At the PBEsol ΔSCF on r2SCAN geometries level, a Ta atom (bonded to 5 N at 2.21 to 2.26 Å and 1 Ta at 2.87 Å; 3.0 Å from the defect's centre; 2.1 Å into the electrode from the electrode's outer plane) at O on N's site (0.9 Å outside the electrode's outer plane) in a stack of amorphous HfO2 between TaN(001) electrodes with 4.8 more O per nm² (remark: atoms' shifts narrowly missed their lab check; one small model of the interface; the stack has a lower, rebuilt form) shows a Ta 4f chemical shift with respect to TaF$_{5}$ vapour (solid's binding energy from the Fermi level, vapour's from the vacuum level) of -11.67 eV, a Ta 4f CLS vs. the average BE in the defect-free electrode interior of -0.28 eV, an initial-state component of the Ta 4f binding-energy shift, referenced to the average peak position inside the electrode in the defect-free structure of -0.33 eV and a total minus initial-state Ta 4f core-level shift, both measured from the mean line inside the electrode in the defect-free model of 0.05 eV.

According to r2SCAN ΔSCF on r2SCAN+rVV10 geometries, a Cl atom (bonded to Ti, and to W of the surface; one of 4 alike) of intact adsorbed TiCl4 on bare W(110) slab (θ = 0.88 nm⁻²) (remark: its lab check passed, but had no case like this; at best metastable, as a reacted form is lower) has a BE(Cl 2p3/2) relative to the Fermi edge with single-line experimental calibration of 198.77 eV.

At the r2SCAN on HSE06 geometries level, F on O's site next to F on O's site in cubic Y2O3 in Ia-3 (charge -1, spin 1/2, about C1 symmetry, nucleus: O with 4 Y at 2.22 to 2.29 Å, 4.06 Å from the atom with the most spin) shows a ¹⁷O NQCC of -0.89 MHz and a Voronoi spin population of the atom of 0.059 electrons.

According to one-shot HSE06 on r2SCAN+rVV10 orbitals and geometries, a (100)-cut slab of alpha-PbO$_{2}$-type GeO$_{2}$ (Pbcn) with 12 cationic layers and vacuum on both sides (indices in the a, b, c = 4.3, 5.3, 4.8 Å setting, adsorbate-free) (remark: not checked against measurements) has a surface energy σ (mean of both faces) of 1.64 J/m², a total energy referenced to the bulk rutile structure (space group P42/mnm) of 332.0 meV per cation and an energy of the parent bulk crystal relative to bulk rutile (P42/mnm) of 115 meV per cation.

According to transition-state theory on r2SCAN+rVV10, the reaction H2S(g) → SH* + H* (dissociative adsorption) at neighbouring atoms of two dimers in one row (bare Ge and bare Ge) on clean Ge(001)-(2×1) surface (surface cell area 2.56 nm²) (remark: this method missed its lab check on barriers) has a log10 of the rate coefficient in s⁻¹ for crossing the barrier out of the adsorbed state at 300 °C of 10.9, a log10 of the rate coefficient in s⁻¹ for crossing the barrier out of the adsorbed state at 400 °C of 11.0 and a log10 of the rate coefficient in s⁻¹ for crossing the barrier out of the adsorbed state at 500 °C of 11.2.

At the transition-state theory on RPBE level, a lone Al adatom at a square-microfaceted A step on Co(0001) (remark: the same calculation in r2SCAN+rVV10 missed its lab check on barriers) shows a step-edge diffusion hop rate per path along the lower side of the step at 25 °C of 2.5e+07 s⁻¹, a step-edge diffusion hop rate per path along the lower side of the step at 100 °C of 2.8e+08 s⁻¹, a step-edge diffusion hop rate per path along the lower side of the step at 250 °C of 4.6e+09 s⁻¹ and a step-edge diffusion hop rate per path along the lower side of the step at 400 °C of 2.1e+10 s⁻¹.

At the optB88-vdW//rev-vdW-DF2 level, cyclo[CH2CH2CH2CH2CH] adsorbed on Pt(111) (remark: the same calculation in rev-vdW-DF2 missed its lab check) shows an E$_{form}$ using CH$_{4}$ gas and H$_{2}$ gas as references of 3.06 eV.

At the r2SCAN ΔSCF on r2SCAN+rVV10 geometries level, a B atom (bonded to 3 H, and to N and 2 Ti of the surface) of intact adsorbed BH3 on pristine TiN(100) (θ = 0.86 nm⁻²) (remark: not checked against measurements) shows a shift in B 1s core ionisation energy (binding energy plus adsorbate-free surface work function) relative to boron attached to 3 H in BH$_{3}$ gas of -5.10 eV, a B 1s binding-energy shift excluding final-state relaxation, with the pre-adsorption surface work function added (reference: B bonded to 3 H in gas-phase BH$_{3}$) of -0.98 eV and a final-state (FS) term of the B 1s CLS (ref. B bound to 3 H in BH$_{3}$ gas, adsorbate-free surface WF added) of -4.12 eV.

At the RPBE on r2SCAN geometries level, a Rh-for-Ni substitution in NiSi in Pnma (remark: not checked against measurements) shows a heat of solution of rhodium (references: bulk Rh and bulk Ni) of -0.64 eV.

According to HSE, an O-for-Te substitution in ordered Mg$_{0.75}$Cd$_{0.25}$Te in P$\bar{4}$3m (atomically ordered alloy) has a nearest-neighbour distance d$_{NN}$ of O (neighbour: Mg), charge 0 of 1.95 Å, an O off-site displacement, q = 0 of 0.62 Å, a nearest-neighbour distance d$_{NN}$ of O (neighbour: Mg), charge -1 of 1.94 Å, an O off-site displacement, q = -1 of 0.68 Å, a nearest-neighbour distance d$_{NN}$ of O (neighbour: Mg), charge -2 of 1.91 Å and an O off-site displacement, q = -2 of 1.09 Å.

According to HSE, F on O's site next to Sc on Hf's site in HfO2 in Pca21 (charge +1, spin 1/2, on the O site with 3 Hf at a mean 2.10 Å, about C1 symmetry, nucleus: Hf with 7 O at 2.03 to 2.24 Å, 2.24 Å from the atom with the most spin) (remark: a lower, rearranged state exists; the electron may be partly the host's own; the isotropic part lacks core polarization) has a ¹⁷⁷Hf Fermi contact hyperfine interaction of -15.4 MHz and a ¹⁷⁷Hf dipolar HFC A$_{dip}$ (A∥ = A$_{iso}$ + 2A_dip) of -0.66 MHz.

At the RPBE level, F impurity at the fcc-Cu Σ13(431)[$\bar{1}$11] STGB (A = 0.98 nm² per solute) (remark: only its sign in r2SCAN was checked against measurements) shows a Rice-Wang strengthening energy per solute atom (positive = strengthening, negative = embrittling), solute in its most stable site on either fracture surface of -1.46 eV.

According to HSE06 ΔSCF on r2SCAN+rVV10 geometries, an O atom (in Cl3HOW; bonded to H and W; accepting an H bond from O) of the adsorbed product of the step O-WCl4* + H2O → O-WCl3(OH)* + HCl (earlier: WCl5 binds at O-H and loses Cl as HCl) on hydroxylated α-Al$_{2}$O$_{3}$(0001) termination with 15.3 μ-OH/nm² (θ = 0.73 nm⁻²) (remark: not checked against measurements; the product may have lower forms) has an O 1s binding energy shift relative to O bonded to 2 H in gas-phase H$_{2}$O of -4.38 eV.

At the r2SCAN+rVV10 level, polar orthorhombic (Pca21) Hf0.5Zr0.5O2 with La on 6.25% of the cation sites and Cl on 3.12% of the anion sites (stress-free, one quasi-random Hf15Zr15La2O62Cl2 cell, uniform polarization reversal with oxygen crossing the cation planes, through Pbcm) shows a V$_{TS}$ per cation of 34.32 Å3 and a computed band gap (at the transition state) of 4.12 eV.

According to binary-encounter-Bethe (BEB) theory on G0W0 levels//ωB97X-D3(BJ), gaseous Ph (name: phenyl radical) (remark: not checked against measurements) has an electron kinetic energy at the ionisation cross-section peak (E$_{peak}$) of 72 eV.

At the r²SCAN level, a pair made of a N-for-O substitution and a Mg-for-Zn substitution in InGaZnO$_{4}$ in P2/m (cation-ordered model, O sublattice site surrounded by 2 Ga + 2 Zn at 2.03 Å on average, spin moment 1 μB at charge +2 and 0 μB at charge +1, higher-energy local minimum at charge +2) (remark: one charge is never the lowest (negative U); the pair isn't bound at some charges; from an extrapolated curve; such barriers missed their lab check, and real ones can be far lower) shows a classical e⁻ capture barrier (CCD curve crossing, q$_{initial}$ = +2) of 0.02 eV, an activation barrier for capture of an electron at charge +2, Marcus model of 0.05 eV, a hole capture barrier E$_{b}$ (classical, CCD, initial charge state q = +1) of 0.30 eV and a Marcus barrier for valence-band hole capture by the +1 charge state of 0.30 eV.

According to LAK + Landauer transport, Mg substituting for Sc at the Σ11 (113)[1-10] symmetric tilt grain boundary in L12 Al3Sc (0.9 solute atoms per nm²) (remark: the same calculation in r2SCAN missed its lab check on pure metals' clean boundaries; may not be converged) has an additional specific resistance due to the solute of -0.090 fΩ m², an area-specific resistance of 1.68 fΩ m², an average reflection probability R of 49.0 % and an area-normalised Landauer conductance, G/A of 0.2910 ×10¹⁵ S/m².

According to r²SCAN, V_Si near the interface of HfO$_{2}$-capped SiO$_{2}$ on Si(001) (in Si, d = 1.7 Å from interface 1 (top Si(001) face/SiO$_{2}$), site CN = 4 (Si)) (remark: one site in one model; a nearby site is lower; a lower state of another sort isn't counted; the defect moves or rebonds away from this site; includes a wider rearrangement of the stack; the same calculation in HSE06 missed its lab check) has a U_eff (q = 0) of 0.34 eV.

At the HISS level, a Si dangling bond (backed by three Si, a model of the Pb1 centre) near the interface of Si$_{4}$O$_{5}$N$_{2}$ on (001)-oriented Si (1.0 Å into the Si from interface 2, total charge +1, reaction: Si-H → H in one of that atom's back bonds) (remark: one path at one site in one model; the bonds that change differ from those named; the same calculation in HSE06 missed its lab check) shows a TS energy w.r.t. neutral passivated site + h⁺ at E$_{VBM}$(Si) of 1.80 eV and an E$_{fin}$ relative to the neutral passivated site and a separate hole at the Si VBM of 1.29 eV.

At the B3LYP-D4/C-PCM level, the first transition state in the aqueous oxidation of the Si-Ge bond of Si(GeH3)2(OH)-GeH3 (a cluster model of SiGe) by H2O2 with HF (3 further explicit waters, etchant at 1 mol/L, its parts already together, multistep oxidation; at this point: Si-O forms and 2 H transfers) shows a Si–Ge distance to the leaving group of 2.391 Å, an imaginary frequency (absolute value) of 222 1/cm, a Si-O distance (forming bond) of 2.581 Å and an entering group–reaction centre–leaving group angle of 77 deg.

According to harmonic transition-state theory on optB88-vdW//rev-vdW-DF2, the reaction HCHO* → CH2* + O* on Ir(111) precovered with 1.9 (MeCp) per nm² (1.61 nm² cell) (remark: the same calculation in rev-vdW-DF2 missed its lab check on clean surfaces' barriers) has a log10(k$_{1}$/s⁻¹), forward step, T = 200 °C of 2.9, a log10(k$_{1}$/s⁻¹), forward step, T = 300 °C of 4.7 and a log10(k$_{1}$/s⁻¹), forward step, T = 400 °C of 5.9.

According to r2SCAN+rVV10, centrosymmetric orthorhombic (Pbcn) Hf$_{0.5}$Zr$_{0.5}$O$_{2}$ with Si dopants on 3.12% and Ce dopants on 3.12% of the metal sites (fully relaxed, single Hf$_{15}$Zr$_{15}$SiCeO$_{64}$ SQS) has an effective coordination of Ce atoms of 5.8, an average bond length of Ce of 2.217 Å, an effective coordination of O atoms of 2.8 and an average bond length of O of 2.075 Å.

At the ωB97X-D3(BJ) level, gas-phase ligand exchange between WH(O)2Cl and AlH3 to form WH2(O)2 and AlH2Cl shows a newly formed W–H bond distance in product 1 of 1.73 Å, a Mayer bond index for the W-H bond formed in the first product of 0.97, a q_W (Hirshfeld, product 1) of 0.78 e, a r(Al–Cl) for the bond formed in the second product of 2.10 Å, a MBO(Al–Cl) for the new bond in the second product of 1.18 and a partial atomic charge of aluminum in the second product (Hirshfeld method) of 0.52 e.

According to r2SCAN+rVV10, the etch step (*Si)(*SiH)SiF2 + HF(g) + HF(g) → (*Si)SiF3 + *SiH2 + HF(g) (HF breaking the Si-Si chain bond, with a second HF as the proton's relay; once the site has reacted with 1 HF) on Si(110), with one H on each top Si atom (1.25 nm² cell) (remark: other bonds change too) has an interatomic distance between the newly bonded Si and F atoms in the product of 1.62 Å and an interatomic distance between the newly bonded Si and H atoms in the product of 1.50 Å.